Computed values

Hf₂GaC (R3m), Ga-site Si, substituted fraction x = 1/7
functional: BEEF-vdW
average DOS within approximately ±0.4 eV of the Fermi level: 0.343 states/eV per atom

YSi (P21/m)
functional: optPBE-vdW
cell volume per atom: 21.9 Å³ per atom

K₂MgGeS₄ (100) (C2), t_film = 3.5 Å
functional: HISS+SOC
remark: doubtful: it includes the strain energy of another functional's geometry
γ_surf: 0.35 J m⁻²

Ca3InN3 (P63/m), neutral Ca vacancy, 28-atom cell
functional: GGA-PBEsol
remark: doubtful: the cell isn't fully relaxed
total spin moment m_s of the cell: 2 μB
largest on-site spin moment: 0.507 μB

Y₂GaTe (112̄0) (R3̄m), t_film = 10.1 Å
functional: TM
average DOS within approximately ±0.2 eV of the Fermi level: 0.581 states/eV per atom

GaAlB₂P₄ (010) (Cm), t_film = 5.2 Å
functional: HSE
theoretical lowest direct bandgap: 0.416 eV

BaOs₄Sb₁₂ skutterudite, neutral vacant Os site, 34-atom host supercell
functional: r2SCAN+SOC
average DOS within approximately ±0.4 eV of the Fermi level: 0.418 states/eV per atom

Sc₉Hf₆As₂N₁₀ (Cm), far configuration
functional: BEEF-vdW
remark: doubtful: it includes the strain energy of another functional's geometry
pair interaction energy (negative = attractive): -0.571 eV

Hf3TaRh2 (P4/mmm)
functional: HSE
average DOS within approximately ±0.2 eV of the Fermi level: 0.491 states/eV per atom

YAgSe₂ (001) (P2₁2₁2₁), t_film = 20.4 Å
functional: r²SCAN
γ_surf: 0.53 J m⁻²

D019 MoIr₃, Ir-site Be, substituted fraction x = 1/18
functional: GGA-PBEsol
average DOS within approximately ±0.4 eV of the Fermi level: 0.624 states/eV per atom

AuAg₄In (010) (Cmmm), t_film = 12.5 Å
functional: GGA-PBEsol
γ_surf: 1.18 J m⁻²